compound, symmetry, theory, remark, result
trigonal HfNbCN, P3m1, GGA-PBEsol, without LO-TO splitting, ω_max(Γ) 723 cm⁻¹
trigonal GaBPSb, P3m1, GGA-PBEsol, doubtful, static dielectric constant κ 12.2
SiGe, P-6m2, LDA, -, volume 20.6 Å³ per atom
tetragonal Sc2BSi2, I4/mmm, GGA-PBEsol, -, lowest q = 0 optical phonon frequency ν_opt (minus sign if imaginary) -65.14 cm⁻¹
IrCu, P4/mmm, GGA-PBE, -, formation energy from the elements 0.26 eV/atom
tetragonal Zn2SeTe, P-4m2, LDA, -, volume 24.0 Å³ per atom
rhombohedral CdZnSe2, R3m, PET-OMAD-S (machine-learned potential), -, volume 25.2 Å³ per atom
cubic CuAu3, Pm-3m, PET-OMAD-S (machine-learned potential), without LO-TO splitting, ω_max(Γ) 163 cm⁻¹